Q: What does HSE06-D3(BJ)//r²SCAN+rVV10 give for the reaction CH4(g) → CH3* + H* (dissociative adsorption; CH3 goes to the In adatom and H to the N rest atom) at an adatom and the nearest rest atom (bare In and bare N) on bare InN(000-1)-2×2 surface with In adatoms (A = 1.30 nm² per surface cell) (remark: r2SCAN+rVV10 missed its lab check on barriers; a spin crossing wasn't calculated)?
A: The activation barrier from the adsorbed state is 0.53 eV, the apparent activation energy (TS relative to the separated reactants) is 0.27 eV, the reverse barrier is 2.82 eV and the max(Ej − Ei) over all states i and later states j of the reaction path is 0.53 eV.

Task: estimate the RPBE//r²SCAN+rVV10 result for the reaction Y(hfac)* + 2 F* → YF2(hfac)(g) at the added Y atom (originally bonded to 6 F) on YF3(010) plus one YF3 unit (surface area of 1.66 nm² per cell) (remark: not checked against measurements).
Answer: desorption energy (E_des) of the etch product 1.34 eV

Task: estimate the optB88-vdW//rev-vdW-DF2 result for cyclo[CCHCHCHCHCH] adsorbed on Ru/Si-terminated CsCl-type RuSi(110) precovered with 14.4 Si per nm² (0.97 nm² cell) (remark: the same calculation in rev-vdW-DF2 missed its lab check on clean surfaces; the surface itself rearranges).
Answer: ΔE_form (ref. CH4(g) and H2(g)) 5.85 eV and coverage-induced change in adsorption energy from the clean surface (positive if weaker) -0.32 eV

Task: estimate the DD-PBE0 on HSE06 geometries result for the Ga_Zr–Hf_Zr complex in m-zirconium oxide (charge 0, spin 1/2, about C1 symmetry, nucleus: Hf with 7 O at 2.04 to 2.27 Å, part of the defect, 5.76 Å from the atom with the most spin) (remark: a lower, rearranged state exists; the isotropic part lacks core polarization).
Answer: isotropic hyperfine coupling constant of ¹⁷⁷Hf -0.05 MHz and dipolar ¹⁷⁷Hf hyperfine coupling constant T (A∥ = a_iso + 2T) 0.01 MHz

Q: What does ωB97X-D3(BJ) give for the gas-phase reaction between SiH(CH3)3 and atomic Br yielding SiH(CH2)(CH3)2 and HBr by abstraction?
A: The length of the first reactant's carbon–hydrogen bond undergoing reaction is 1.10 Å, the first-reactant Mayer bond order for the C–H bond that undergoes reaction is 0.93 and the Hirshfeld charge q(C) at the first reactant's reaction site is -0.24 e.

Task: estimate the hybrid DFT (HSE06) result for polar orthorhombic (Pca21) Hf0.25Zr0.75O2 with Sc on 12.5% of the cation sites and compensating vacancies on 3.12% of the O sites (unstressed, one Zr21Hf7Sc4O62 special quasi-random structure, single-domain, long axis labelled 1, positive 3 along the polarization relative to the fluorite parent phase) (remark: not checked against measurements; the polar phase is strongly distorted).
Answer: elastic tensor component C44 70 GPa, elastic tensor component C55 50 GPa and elastic tensor component C66 87 GPa

Task: estimate the r²SCAN ΔSCF on r²SCAN+rVV10 geometries result for a Zr atom (in C9H17N2Zr; bonded to 2 N and 5 C, and to 2 N of the surface) of the adsorbed product of the step N-H* + ZrCp(NMe2)3 → N-Zr(C5H5)(NMe2)2* + HNMe2 on NH2/H-terminated AlN(10-10) (one NH2 on each top-layer Al, one H on each top-layer N) (surface coverage 1.08 nm⁻²) (remark: its lab check passed, but had no case like this; its calibration, in a metal, may not carry over; the product may have lower forms; less sure for a transition metal in a compound).
Answer: Zr 3d5/2 core-level binding energy (CLBE, from the surface's pre-adsorption vacuum level, aligned to one measured peak) 184.40 eV

Task: estimate the DFT (r2SCAN) result for an O atom (bonded to 3 Ga and 1 Zn; to 2 Ga and 1 Zn without the defect; 3.37 Å from the defect) at an O vacancy with one H 2.1 Å away (charge -1; as H on metal; the missing O was bonded to 3 Ga; the metals nearest to the vacant site are Ga at 1.5 Å, Ga at 1.7 Å, Ga at 2.5 Å, Ga at 3.5 Å and Zn at 3.5 Å) in amorphous oxide of Ga and Zn in the atomic ratio 5:1 (remark: not checked against measurements; a learned potential made the glass; metals trap two of the electrons; without the cell's charged background, about 0.2 eV higher per unit of positive charge; with the core hole its sign may differ).
Answer: initial-state O 1s binding energy relative to the average for oxygen in the defect-free film 0.27 eV and O 1s binding energy shift in the initial-state approximation, relative to the same atom without the defect 0.23 eV

Q: What does r²SCAN on HSE06 geometries give for In on Si's site next to Te on Si's site in diamond cubic Si (Fd-3m) (charge 0, spin 1/2, about C3v symmetry, nucleus: Si with 4 Si at 2.36 Å, 4.27 Å from the atom with the most spin, mean of 3 alike) (remark: the cell is far too small for this state)?
A: The site spin magnetisation (Voronoi-cell integration) is 0.003 electrons.

Q: What does rev-vdW-DF2 give for MoO2Cl2 adsorbed on Si-terminated Mo3Si(110) precovered with 5.9 I per nm² (1.35 nm² cell)?
A: The total net Bader charge summed over the adsorbate atoms is -1.67 e, the adsorbate-induced work function change is 0.43 eV and the upper end of the adsorbate's harmonic vibrational spectrum is 718 1/cm.

Q: What does transition-state theory on r²SCAN+rVV10 give for a single Zn adatom at a type-A step edge (square microfacet) of Os(0001) (remark: this method missed its lab check on barriers)?
A: The hopping rate per path along the step edge, at its foot, at 25 °C is 330 s⁻¹, the hopping rate per path along the step edge, at its foot, at 100 °C is 36000 s⁻¹, the hopping rate per path along the step edge, at its foot, at 250 °C is 7.6e+06 s⁻¹ and the hopping rate per path along the step edge, at its foot, at 400 °C is 1.5e+08 s⁻¹.

Q: What does ωB97M-V/C-PCM//B3LYP-D4 give for the aqueous Al(OH)2(H2O)-OAl(OH)2(H2O) + HBr reaction (Al–O cleavage, Al2O3 cluster model) (direct reaction with 1 M pre-associated etchant without forming an adduct, 3 extra explicit solvent waters) (remark: this method missed its lab check; includes the metal's uptake of water; the metal may hold too few waters; forms with a further bridge, which can be much lower, were left out)?
A: The free energy of the pre-reaction complex with respect to the isolated reactants at 25 °C is -67.6 kJ/mol and the Gibbs energy ΔG of the post-reactive complex relative to the reactants at infinite separation (25 °C) is -36.4 kJ/mol.